Simulation summary

Al5Ga2P7 (R3m), uniaxially strained by +2% along [11-20], zero transverse strain by r²SCAN => CBM effective mass 0.36 mₑ
AlInZn3Se6 (R3), (0001) plane strained biaxially by +3%, remaining dimensions unchanged by r2SCAN+D3(BJ) => CBM effective mass 0.16 mₑ
Ruddlesden-Popper TiSr2O4 (I4/mmm), (001) biaxial strain, ε = +0.5% by mBJ (remark: doubtful) => CBM effective mass 0.82 mₑ
HgCaPH (P6_3mc) by PBEsol => CBM effective mass 0.31 mₑ